Calculated properties

We ran r²SCAN+rVV10 on Mg+Ti co-substituted rocksalt AlN (cation-site fractions: 4.17% Mg, 4.17% Ti) (zero stress, one Al₄₄Mg₂Ti₂N₄₈ special quasirandom structure (SQS)) (remark: not checked against measurements) and found that its unit-cell parameter a is 4.056 angstrom.
We ran LDA on wurtzite AlN with Mg on 8.33% of the cation sites and Zr on 8.33% of the cation sites ((0001) film at 0% biaxial strain, one quasi-random Al40Mg4Zr4N48 cell) (remark: not checked against measurements) and found that its unit-cell parameter a is 3.158 angstrom and its c is 4.965 angstrom.
When polar o-ZrO₂ with 6.25% of the cations replaced by Sc and 1.56% of the O sites left vacant as compensation ((001) epitaxial film, -1% biaxial strain, alloy modeled by one Zr₃₀Sc₂O₆₃ SQS) is calculated with r²SCAN (remark: not checked against measurements), the unit-cell parameter a is 5.223 angstrom, the b-axis length is 5.020 angstrom and the c is 5.139 angstrom.
We ran r²SCAN on δ-Pd₂Al₃ [P3̄m1] and found that its a-axis lattice constant is 4.2179 angstrom and its lattice constant c is 5.1622 angstrom. Measurements on Pd2Al3 (P-3m1) find a = 4.227, c = 5.167 Å (δ).
When SrTiO₃ with the perovskite structure ((110) film at -1% biaxial strain, space group Imm2, pseudocubic axes a ≤ b) is calculated with r²SCAN+rVV10 (remark: not checked against measurements), the cell parameter a is 3.891 angstrom, the cell length b is 3.892 angstrom, the lattice constant c is 3.858 angstrom, the volume per f.u. is 58.42 Å³, the mean metal–anion–metal bridging angle between octahedra is 172.0 degrees and the largest departure of a unit-cell angle from 90° is 1.0 degrees.
When zinc blende AlN with Hf on 8.33% of the cation sites and C on 8.33% of the anion sites (stress-free, one quasi-random Al44Hf4C4N44 cell) is calculated with LDA (remark: not checked against measurements), the unit-cell parameter a is 4.402 angstrom.
We ran PBEsol on wurtzite-type Al₀.₆₇Sc₀.₃₃N with calcium substituted on 2.08% and titanium on 2.08% of the cation sites (zero stress, one Al₃₀Sc₁₆TiCaN₄₈ special quasirandom structure (SQS)) (remark: not checked against measurements) and found that its unit-cell parameter a is 3.290 angstrom and its c is 4.967 angstrom.
When the 180° domain wall on the (101̄0) plane in wurtzite Al₀.₉₁₇B₀.₀₈₃N (zigzag inversion domain boundary (IDB*), single random configuration of 216 sites) is calculated with r²SCAN+rVV10, the single-domain lattice constant a is 3.061 angstrom and the monodomain lattice parameter c is 4.909 angstrom.
We ran PBEsol on wurtzite AlN with Mg on 25% of the cation sites and Zr on 25% of the cation sites, with the dopants filling adjacent basal planes in turn (stress-free, Al24Mg12Zr12N48 cell) (remark: not checked against measurements) and found that its unit-cell parameter a is 3.277 angstrom and its c is 5.247 angstrom.
We ran r²SCAN on wurtzite AlN with Ca on 8.33% of the cation sites and Hf on 8.33% of the cation sites (stress-free, one quasi-random Al40Ca4Hf4N48 cell) (remark: not checked against measurements) and found that its unit-cell parameter a is 3.207 angstrom and its c is 5.053 angstrom.
When wurtzite AlN with Nd on 8.33% of the cation sites (stress-free, one quasi-random Al44Nd4N48 cell) is calculated with LDA (remark: not checked against measurements), the unit-cell parameter a is 3.157 angstrom and the c is 5.021 angstrom.
We ran r²SCAN on LaPt₅ [P6/mmm] and found that its a-axis lattice constant is 5.425 angstrom and its lattice constant c is 4.397 angstrom. Experiment gives it a = 5.386, c = 4.378 Å (Cu5Ca type).